r2SCAN predicts that triclinic NaWB3O8 (space group P1, No. 1) has a calculated density of 3.66 g/cc and a cohesive energy Ec of 6.32 eV per atom.

phonons alone in PBEsol, at 300 K gives rhombohedral Ti6C (space group R-3m, No. 166) an electronic mean free path ℓ at T = 300 K of 2.5 nm.

r2SCAN gives triclinic Li2NbS3 (space group P-1, No. 2) an effective mass of electrons of 1.11 m₀.

r2SCAN predicts that hexagonal CaPt5 (space group P6/mmm, No. 191) has a formation energy from the elements of -0.59 eV per atom.